First-principles data

monoclinic W2O2Cl3F3 (Pm) | r2SCAN (remark: doubtful: it includes the strain energy of another functional's geometry) | energy of mixing from WOF3 and WOCl3 in the Cmcm structure -55.80 meV/atom